When In0.4375Ga0.5625As/In0.375Ga0.625As0.625P0.375 on In0.5Al0.5As(001) is calculated with HSE06 + SOC, the conduction band discontinuity ΔE_c (positive if higher in In0.375Ga0.625As0.625P0.375) is 0.200 eV, the valence band discontinuity ΔE_v (positive if higher in In0.4375Ga0.5625As) is 0.0435 eV, the theoretical energy gap of In0.4375Ga0.5625As is 0.645 eV and the theoretical energy gap of In0.375Ga0.625As0.625P0.375 is 0.888 eV.

When the interface of In0.5625Al0.0625Ga0.375As with In0.25Ga0.75As0.75Sb0.25 on a (001) InP substrate is calculated with HSE06 + SOC, the conduction band discontinuity ΔE_c (positive if higher in In0.25Ga0.75As0.75Sb0.25) is 0.138 eV, the valence band discontinuity ΔE_v (positive if higher in In0.5625Al0.0625Ga0.375As) is -0.295 eV, the theoretical energy gap of In0.5625Al0.0625Ga0.375As is 0.691 eV and the theoretical energy gap of In0.25Ga0.75As0.75Sb0.25 is 0.534 eV.

We ran HSE06 + SOC on the interface of InGaAs (In content 75%) with In0.25Al0.6875Ga0.0625As0.5625Sb0.4375 on a (001) InP substrate and found that its conduction band discontinuity ΔE_c (positive if higher in In0.25Al0.6875Ga0.0625As0.5625Sb0.4375) is 1.10 eV, its valence band discontinuity ΔE_v (positive if higher in In0.75Ga0.25As) is -0.0811 eV, its theoretical energy gap of In0.75Ga0.25As is 0.448 eV and its theoretical energy gap of In0.25Al0.6875Ga0.0625As0.5625Sb0.4375 is 1.46 eV.

When the interface of SiGe (Ge content 15.625%) with SiSn (Sn content 12.5%) on a (001) Si0.75Ge0.25 substrate is calculated with HSE06 + SOC, the conduction band discontinuity ΔE_c (positive if higher in Si0.875Sn0.125) is -0.00275 eV, the valence band discontinuity ΔE_v (positive if higher in Si0.84375Ge0.15625) is -0.286 eV, the theoretical energy gap of Si0.84375Ge0.15625 is 1.01 eV and the theoretical energy gap of Si0.875Sn0.125 is 0.721 eV.

We ran HSE06 + SOC on the interface of In0.125Al0.3125Ga0.5625As with ZnSeTe (Te content 18.75%) on a (110) Ge substrate (remark: this method failed a lab check: barrier for electrons) and found that its conduction band discontinuity ΔE_c (positive if higher in ZnSe0.8125Te0.1875) is -0.0678 eV.

We ran HSE06 + SOC on the interface of InGaAs (In content 50%) with InAlAs (In content 37.5%) on a (001) In0.375Al0.625As substrate and found that its conduction band discontinuity ΔE_c (positive if higher in In0.375Al0.625As) is 0.668 eV, its valence band discontinuity ΔE_v (positive if higher in In0.5Ga0.5As) is 0.355 eV, its theoretical energy gap of In0.5Ga0.5As is 0.703 eV and its theoretical energy gap of In0.375Al0.625As is 1.73 eV.

When the interface of Sr0.5Pb0.5Hf0.5Ti0.5O3 with KTa0.5Sb0.5O3 on a (001) Sr0.5Pb0.5Hf0.5Ti0.5O3 substrate is calculated with a dielectric-dependent hybrid + SOC (remark: this method failed a lab check: barrier for electrons), the conduction band discontinuity ΔE_c (positive if higher in KTa0.5Sb0.5O3) is 0.0849 eV.

We ran HSE06 + SOC on CdTe/MgSe0.3125Te0.6875 on CdTe(001) and found that its conduction band discontinuity ΔE_c (positive if higher in MgSe0.3125Te0.6875) is 0.769 eV, its valence band discontinuity ΔE_v (positive if higher in CdTe) is 0.610 eV, its theoretical energy gap of CdTe is 1.27 eV and its theoretical energy gap of MgSe0.3125Te0.6875 is 2.65 eV.

When CdSe/Cd0.875Mg0.125Se on ZnTe(001) is calculated with HSE06 + SOC, the conduction band discontinuity ΔE_c (positive if higher in Cd0.875Mg0.125Se) is 0.138 eV, the valence band discontinuity ΔE_v (positive if higher in CdSe) is 0.0954 eV, the theoretical energy gap of CdSe is 1.38 eV and the theoretical energy gap of Cd0.875Mg0.125Se is 1.62 eV.

When the interface of NaSbO3 with AgNbO3 on a (001) LaAl0.5Sc0.5O3 substrate is calculated with a dielectric-dependent hybrid + SOC (remark: this method failed a lab check: barrier for electrons), the conduction band discontinuity ΔE_c (positive if higher in AgNbO3) is 0.549 eV.

We ran HSE06 + SOC on the interface of InGaP (In content 43.75%) with Ge on a (110) GaAs substrate (remark: this method failed a lab check: barrier for electrons) and found that its conduction band discontinuity ΔE_c (positive if higher in Ge) is -0.228 eV.

We ran HSE06 + SOC on the interface of InGaAs (In content 87.5%) with InGaAs (In content 81.25%) on a (001) In0.625Al0.375As substrate and found that its conduction band discontinuity ΔE_c (positive if higher in In0.8125Ga0.1875As) is 0.0303 eV, its valence band discontinuity ΔE_v (positive if higher in In0.875Ga0.125As) is 0.0194 eV, its theoretical energy gap of In0.875Ga0.125As is 0.362 eV and its theoretical energy gap of In0.8125Ga0.1875As is 0.412 eV.

When the interface of GaAs with AlAs on a (001) AlP substrate is calculated with HSE06 + SOC, the conduction band discontinuity ΔE_c (positive if higher in AlAs) is -0.431 eV, the valence band discontinuity ΔE_v (positive if higher in GaAs) is 0.627 eV, the theoretical energy gap of GaAs is 1.47 eV and the theoretical energy gap of AlAs is 1.67 eV. In experiments on the interface of GaAs with AlAs, the conduction band offset is 0.29 eV (AlAs's edge is the higher, 300 K) and the valence band offset is 0.46 eV (in size, photoemission).

When the interface of NaSbO3 with PbTiO3 on a (001) K0.5Na0.5NbO3 substrate is calculated with a dielectric-dependent hybrid + SOC (remark: this method failed a lab check: barrier for electrons), the conduction band discontinuity ΔE_c (positive if higher in PbTiO3) is 1.22 eV.

We ran a dielectric-dependent hybrid + SOC on the interface of SrSnO3 with PbSnO3 on a (001) SrHfO3 substrate (remark: this method failed a lab check: barrier for electrons) and found that its conduction band discontinuity ΔE_c (positive if higher in PbSnO3) is 0.0758 eV.

We ran HSE06 + SOC on the interface of InGaAs (In content 43.75%) with AlAs on a (001) GaAs substrate and found that its conduction band discontinuity ΔE_c (positive if higher in AlAs) is 0.453 eV, its valence band discontinuity ΔE_v (positive if higher in In0.4375Ga0.5625As) is 0.734 eV, its theoretical energy gap of In0.4375Ga0.5625As is 0.784 eV and its theoretical energy gap of AlAs is 1.97 eV.